Simulation summary

[DFT-HSE06] 4H-carborundum, Hg on the Si site, 4H polytype, charge +1, spin 3/2, on the hexagonal site of Si, about C3v symmetry, nucleus: Si with 4 C at 1.88 to 1.89 Å, 3.36 Å from the atom with the most spin, mean of 3 alike (remark: the isotropic part lacks core polarization): isotropic part of the ²⁹Si hyperfine tensor = 1.27 MHz, ²⁹Si anisotropic hyperfine parameter b (with A∥ = a + 2b) = -0.12 MHz
[DFT-HSE06] Al8SbAs7 (space group F-43m), Ni on Al's site, an ordered alloy, on the 16e site with 3 As + 1 Sb neighbours at a mean 2.49 Å (remark: this method missed its lab check): highest stable charge state = 0.00 e, lowest thermodynamically stable charge state = -1 e
[LAK on r²SCAN geometries] a-InGaO (In:Ga = 1:1), Ga atom (bonded to 4 O; 3.56 Å from the defect) at interstitial H (charge -1; as H on metal; nearest metals Ga at 1.5 Å, In at 2.3 Å, Ga at 3.2 Å, In at 3.3 Å and Ga at 3.3 Å) (remark: such values missed their lab check; a learned potential made the glass; usually not the lowest form at this charge): quadrupole interaction constant C_Q of the ⁷¹Ga nucleus = 34.5 MHz
[DFT-r2SCAN] a-InGaO (In:Ga = 1:5), Ga atom (bonded to 4 O; 3.63 Å from the defect) at interstitial H (charge -1; as a hydroxyl; nearest metals Ga at 2.2 Å, Ga at 2.3 Å, In at 2.7 Å, Ga at 3.3 Å and Ga at 3.6 Å) (remark: not checked against measurements; a learned potential made the glass; the structure isn't a minimum in HSE06; it may ionize in a larger cell; metals trap two of the electrons, and in HSE06 such forms are almost never as stable as charge +1; without the cell's charged background, about 0.2 eV higher per unit of positive charge; with the core hole its sign may differ): initial-state contribution to the Ga 1s binding energy shift from the average over Ga atoms in the defect-free film = 0.22 eV, Ga 1s binding energy shift in the initial-state approximation, relative to the same atom without the defect = 0.04 eV
[LAK on r²SCAN geometries] amorphous Ga-Zn oxide (Ga:Zn = 2:1), O atom (bonded to 3 Ga at 1.83 to 1.98 Å), defect-free, quenched sample 8 (remark: such values missed their lab check; a learned potential made the glass): ¹⁷O NMR quadrupolar coupling parameter C_Q = 4.08 MHz
[DFT-r2SCAN] silicon(IV) oxide (space group P4_12_12, no. 92), α-cristobalite, shear on (011) along [100], other stresses relaxed: volume strain εV under 21% applied shear strain = -6.2 %, volume strain εV under 24.5% applied shear strain = -7.8 %, volume strain εV under 28% applied shear strain = -9.4 %, volume strain εV under 31.5% applied shear strain = -10.9 %, volume strain εV under 35% applied shear strain = -12.2 %, volume strain εV under 38.5% applied shear strain = -13.4 %
[DFT-r2SCAN] zirconium(IV) silicate (space group I4_1/amd, no. 141), vacant Zr site, overall spin moment 0 μB when the defect charge is -2, 1 μB when it is -3 (remark: a lower electronic state was found; one charge is never the lowest (negative U); such values missed their lab check): Franck–Condon relaxation energy in charge state -2 after a vertical transition from charge state -3 = 0.99 eV, Franck–Condon relaxation energy in charge state -3 after a vertical transition from charge state -2 = 4.28 eV
[DFT-HSE06] zinc monoxide, complex of Ag on the Zn site and Mg on the Zn site, charge 0, spin 1/2, about C1 symmetry, nucleus: Zn with 4 O at 1.96 to 1.99 Å, 3.06 Å from the atom with the most spin: ⁶⁷Zn quadrupolar coupling constant CQ = 6.92 MHz, quadrupole asymmetry parameter = 0.83, ∫(ρ↑ − ρ↓) dV over the atom's Voronoi cell = 0.003 electrons, l = 0 projected spin population in the atom's PAW sphere = -0.001 electrons, site-projected net spin of p character (PAW sphere) = -0.001 electrons, d-projected spin magnetization within the atom's PAW sphere = 0.005 electrons